Calculated properties

Within r2SCAN meta-GGA, a Ga atom (bonded to 5 O; 3.93 Å from the defect) at interstitial H (charge -1; as a hydroxyl; nearest metals Ga at 2.4 Å, Ga at 2.6 Å, Zn at 2.6 Å, Ga at 2.7 Å and Zn at 2.9 Å) in a-Ga-Zn-O (cation ratio Ga:Zn = 5:1) (remark: not checked against measurements; a learned potential made the glass; metals trap two of the electrons; includes a lasting rearrangement of the glass; without the cell's charged background, about 0.2 eV higher per unit of positive charge; with the core hole its sign may differ) is found to have a ΔEB(Ga 1s, initial state) with respect to the pristine-film Ga average of 0.56 eV and a Ga 1s binding energy shift in the initial-state approximation, relative to the same atom without the defect of 0.17 eV.

Within r2SCAN + T-matrix and Boltzmann transport, Cd on Si's site in zinc-blende GeSi [F-43m] (ordered model, charge -2, no free-carrier scattering, 1e20 defects/cm³) (remark: this method missed its lab check on dopants that give free carriers; the real, disordered material conducts heat much less well) is found to have a suppression of the phonon thermal conductivity at 300 K of 68 % and an excess thermal resistivity at 300 K of 17 m K/kW.

Within r2SCAN meta-GGA, a Ga atom (bonded to 5 O at 1.86 to 2.17 Å) in a-In-Ga-O (cation ratio In:Ga = 3:1) (defect-free quenched configuration #8) (remark: such values missed their lab check; a learned potential made the glass) is found to have a ⁷¹Ga quadrupolar coupling constant C_Q of 17.8 MHz and an asymmetry ηQ of the quadrupole coupling tensor of 0.85.

gaseous GeCp2 (name: bis(cyclopentadienyl)germanium) was studied in G0W0@ωB97X-D3(BJ)//ωB97X-D3(BJ) (remark: not checked against measurements), where its ionization energy of occupied level 12, counted from the highest, degenerate levels grouped equals 22.2 eV and its ionization energy of occupied level 13, counted from the highest, degenerate levels grouped equals 26.7 eV.

Within r2SCAN on HSE06 geometries, H_i-Mg_B in cubic boron nitride (+1 charge state, S = 1/2, symmetry close to Cs) (remark: probably depends on the cell's size) is found to have a total spin-up minus spin-down population of the B atoms of -0.02 electrons, a total spin-up minus spin-down population of the H atoms of 0.00 electrons, a total spin-up minus spin-down population of the Mg atoms of 0.02 electrons and a total spin-up minus spin-down population of the N atoms of 1.00 electrons.

polar orthorhombic (Pca21) ZrO2 with Sc on 9.38% of the cation sites and V on 9.38% of the cation sites (stress-free, single Zr26Sc3V3O64 special quasirandom structure, collective polarization reversal through the nonpolar tetragonal intermediate) was studied in DFT (PBEsol) (remark: not checked against measurements), where its ferroelectric switching barrier equals 23.4 meV per formula unit, its energy of the switched state relative to the initial state, with the dopant sites unchanged equals 1.9 meV per formula unit and its c-axis spontaneous polarization, half the polarization change on switching equals 43.9 μC/cm2.

A surface Cu atom (bonded to 8 Cu, and to Si of the adsorbate; level with the adsorbate-free surface's top heavy atom) beside reacted SiH3(NiPr2) (split into C6H16NSi (on Cu) and H (on Cu)) on bare Cu(100) (coverage 0.99 per nm²) was studied in r2SCAN+rVV10 (remark: other products may be lower), where its shortest Cu–Cu bond length equals 2.48 Å, its maximum Cu–Cu bond length equals 2.58 Å and its r(Cu_surf–Si_ads) equals 2.40 Å.

the cleavage of the Sn–O bond by H3PO4 in water for the Sn(OH)3-OSn(OH)3 cluster model of SnO2 (2 additional explicit water molecules, 1 M etchant, pathway in which the metal first binds the incoming group) was studied in ωB97M-V/SMD//B3LYP-D4 (remark: this method missed its lab check; includes the metal's uptake of water; the metal may hold too few waters; forms with a further bridge, which can be much lower, were left out), where its relative Gibbs energy of the pre-reactive complex (25 °C, separated reactants as zero) equals -57.9 kJ/mol, its Gibbs free energy difference ΔG at 25 °C of transition state 1 (Sn-O formation accompanied by H transfer) with respect to the sum of the isolated reactants equals -46.9 kJ/mol, its free-energy difference at 25 °C (first intermediate, with the bond intact and a non-water entering group attached to the metal, minus separated reactants) equals -98.7 kJ/mol, its second-intermediate free energy referenced to the free reactants (bond not yet broken, entering group other than water bonded to the metal, 25 °C) equals -117.9 kJ/mol and its ΔG of the product complex vs. separated reactants (25 °C) equals -68.4 kJ/mol.

Within rev-vdW-DF2, Ni(CO)4 on Si-precovered (15.6 nm⁻²), Si-terminated NiSi2(111) (periodic surface cell of 1.15 square nanometres) (remark: this method missed its lab check on clean surfaces) is found to have an adsorbate binding energy (negative = attractive) of -0.31 eV and an adsorption energy penalty vs. the clean surface (positive = weaker binding) of 0.06 eV.

WF6 on clean TiC(100) (not dissociated, surface concentration 0.82E14 cm-2) was studied in vdW-DF2 (remark: the same calculation in r2SCAN+rVV10 missed its lab check; at best metastable, as a reacted form is lower in r2SCAN+rVV10), where its electronic adsorption energy ΔE_ads, exothermic negative equals -1.81 eV.

Within HSE06 hybrid DFT, Nb on Hf's site next to S on O's site in monoclinic HfO2 [P21/c] (charge 0, spin 1/2, on the O site with 3 Hf at a mean 2.08 Å, about C1 symmetry, nucleus: O with 1 Nb at 2.11 Å and 3 Hf at 2.15 to 2.24 Å, 2.11 Å from the atom with the most spin, the lower in isotropic coupling's size of 2 such) is found to have a smallest-magnitude principal value of the ¹⁷O hyperfine tensor of 2.36 MHz, a principal component of A(¹⁷O) with the second-largest magnitude of 2.71 MHz, a largest-magnitude principal value of the ¹⁷O hyperfine tensor of -6.45 MHz and a core contribution to the ¹⁷O Fermi contact term of 0.75 MHz.

Within PBEsol on HSE06 geometries, the point defect Ni_Ti in anatase titania (charge +1, spin 1/2, about Cs symmetry, nucleus: Ni with 6 O at 1.84 to 1.88 Å, part of the defect, 1.84 Å from the atom with the most spin) (remark: not checked against measurements; a lower, rearranged state exists) is found to have a CQ(⁶¹Ni) of -14.3 MHz.

An O atom (bonded to 4 Zn; 3.23 Å from the defect) at an O vacancy (charge +2; the missing O was bonded to 4 Zn; nearest metals Zn at 2.0 Å, Zn at 2.1 Å, Zn at 2.3 Å, Zn at 2.5 Å and Zn at 3.5 Å) in amorphous In-Zn oxide (In:Zn = 1:2) was studied in r2SCAN meta-GGA (remark: such values missed their lab check; a learned potential made the glass; includes a lasting rearrangement of the glass), where its oxygen-17 quadrupolar coupling C_Q equals -1.68 MHz and its asymmetry ηQ of the quadrupole coupling tensor equals 0.37.

Within ωB97M-V//r2SCAN+rVV10 with a CCSD(T) cluster correction, the reaction H* + H* → H2(g) (recombinative desorption; both atoms leave one Si atom) with both atoms from the first of two neighbouring top atoms that aren't dimerised (SiH-H and SiH-H) on H-covered Si(001)-2×1, strained by −1.5% in its plane (2.29 nm² cell) (remark: not checked against measurements; includes a rearrangement after desorption) is found to have an E_des of the gaseous product of -0.26 eV.

the gas-phase protonolysis TS for In(CH3)(NH2)2 + NH3 → In(NH2)3 + CH4 (reaction path with 2S+1 = 1) was studied in ωB97X-D3(BJ), where its distance between the H and C atoms of the bond being made equals 1.43 Å and its Mayer bond order (MBO) of the H–C bond being formed equals 0.48.

An added Lu atom in cubic Al3 Lu1 [Pm-3m] (kick-out configuration on an Al site) was studied in LAK + defect scattering theory (remark: not checked against measurements; less reliable, as a host atom has left its site; another form may be the real one), where its specific residual resistivity (dilute limit) equals 28.6 μΩ cm per at.%.

The point defect Pd_i in tetragonal zirconium orthosilicate [I41/amd] was studied in G₀W₀@r2SCAN + r2SCAN relaxation energies (remark: a lower state may be missing; less sure for a partly filled d or f shell; an unsure finite-size correction; the host's gap may be too narrow; not converged with the cell's size; not checked against measurements), where its trap level Et − Ev (4+/3+) equals 0.71 eV and its trap level Et − Ev (3+/2+) equals 1.45 eV.

Within optB88-vdW//rev-vdW-DF2, the reaction Ir(EtCp)(cod)* → Ir(cod)* + (EtCp)* on Ir(211) (cod: 1,5-cyclooctadiene) (remark: the same calculation in rev-vdW-DF2 missed its lab check; an adsorbate's ring lies on the surface, and has nearly left its metal) is found to have a forward activation barrier from the adsorbed reactant of 0.53 eV.

the reaction Al(N(CH3)2)(acac)* → Al(acac)* + N(CH3)2* on Al/Cu-terminated θ-CuAl2(101) (acac: acetylacetonate) was studied in optB88-vdW//rev-vdW-DF2 (remark: the same calculation in rev-vdW-DF2 missed its lab check), where its forward activation barrier from the adsorbed reactant equals 1.01 eV.

Within ωB97X-D3(BJ) (ωB97X-V for some structures), the gas-phase oxidative addition of N2H4 to RuCl4 to form Ru(NH2)2Cl4 (remark: a ground state's spin is unsure; spin-contaminated) is found to have a singlet TS entropy with respect to the isolated reactants (step 1 of 2, 298 K, 1 bar) of -165.2 J/(mol K) and a zero-point correction to the barrier measured from the separated reactants for step 1 of 2 on the singlet pathway of 8.7 kJ/mol.

Within ωB97M-V//ωB97X-D3(BJ), the gas-phase reaction between IrCl3 and SiCl3 yielding IrCl2 and SiCl4 by abstraction (remark: this method missed its lab check on transition metals' reaction enthalpies; strong spin-orbit coupling is left out) is found to have a ΔHr(T = 298 K) of -241.4 kJ/mol, a ΔG of reaction at 100 °C and 1 bar of -224.6 kJ/mol, a ΔG of reaction at 200 °C and 1 bar of -220.0 kJ/mol, a ΔG of reaction at 300 °C and 1 bar of -215.4 kJ/mol and a ΔG of reaction at 400 °C and 1 bar of -210.8 kJ/mol.

Within DFT (PBEsol), anatase-phase TiO2 in which 1 Pb and 2 Ta replace Ti atoms in a cell of 16 formula units (most favorable arrangement found, P1 symmetry, no external stress) (remark: not checked against measurements) is found to have a wavenumber of the lowest-lying optic mode at the Brillouin-zone centre (48-atom cell, no LO–TO splitting) of 47 cm⁻¹ and a max. optical phonon freq. at Γ (48-atom cell, no NAC) of 928 cm⁻¹.

An O atom (neighbours Ga at 1.84 Å (which has 4 O), Ga at 1.90 Å (4 O), In at 2.11 Å (5 O); 2.45 Å from the defect) at an O vacancy (charge +2; the missing O was bonded to 2 In and 2 Ga; nearest metals Ga at 2.3 Å, In at 2.4 Å, Ga at 2.4 Å, In at 2.4 Å and Ga at 3.3 Å) in amorphous In-Ga oxide (In:Ga = 1:2) (1 eV broadening, energy scale calibrated to ZnO's measured peak) was studied in r2SCAN with a full core hole (remark: such values missed their lab check; a learned potential made the glass), where its oxygen K-edge XAS onset (0.25 Mb cross-section threshold) equals 532.28 eV, its O K-edge XAS centroid (528–548 eV) equals 538.48 eV, its oxygen K-edge absorption peak energy (1st of 4 peaks) equals 533.8 eV, its energy of the 2nd of 4 maxima in the oxygen K-edge X-ray absorption spectrum equals 535.2 eV, its hν at O K-edge XAS peak 3 of 4 equals 537.0 eV and its energy position of peak 4 of 4 in the O K-edge X-ray absorption near-edge structure equals 545.9 eV.

the Mo(PF3)6 adsorbate on a tetragonal MoSi2(112) slab with Si termination and a pre-existing Cl adlayer of 2.4 atoms nm⁻² (periodic surface cell of 1.65 square nanometres) was studied in rev-vdW-DF2, where its total net Bader charge summed over the adsorbate atoms equals -0.10 e, its adsorbate-induced work function change equals -0.17 eV and its wavenumber of the stiffest harmonic adsorbate mode equals 911 cm⁻¹.